Simulation summary

According to r2SCAN, a Cl<sub>i</sub> center in Al<sub>2</sub>Au (space group Fm-3m) (preferred site, Cl with 4 Al and 1 Au as neighbors, host Au displaced from regular lattice positions) has a vibrational energy ħω of Cl in the fixed host (lowest of three modes) of 11 meV, a vibrational energy ħω of Cl in the fixed host (middle of three modes) of 11 meV and a vibrational energy ħω of Cl in the fixed host (highest of three modes) of 23 meV.
At the r2SCAN level, chlorine trapped by the aluminum vacancy in AlRh (space group Pm-3m) (Cl adjacent to 8 Rh and 6 Al) shows a vibrational energy ħω of Cl in the fixed host (lowest of three modes) of 21 meV, a vibrational energy ħω of Cl in the fixed host (middle of three modes) of 21 meV and a vibrational energy ħω of Cl in the fixed host (highest of three modes) of 21 meV.
At the r2SCAN level, chlorine trapped by the aluminum vacancy in AlCo (space group Pm-3m) (Cl adjacent to 8 Co and 1 Al) (remark: run without spin, though r2SCAN would give the crystal moments) shows a vibrational energy ħω of Cl in the fixed host (lowest of three modes) of 28 meV, a vibrational energy ħω of Cl in the fixed host (middle of three modes) of 31 meV and a vibrational energy ħω of Cl in the fixed host (highest of three modes) of 31 meV.
At the r2SCAN level, chlorine trapped by the tantalum vacancy in TaN (space group P-62m) (lowest-energy Ta site, Cl coordinated by 1 Ta and 6 N) shows a vibrational energy ħω of Cl in the fixed host (lowest of three modes) of 31 meV, a vibrational energy ħω of Cl in the fixed host (middle of three modes) of 31 meV and a vibrational energy ħω of Cl in the fixed host (highest of three modes) of 47 meV.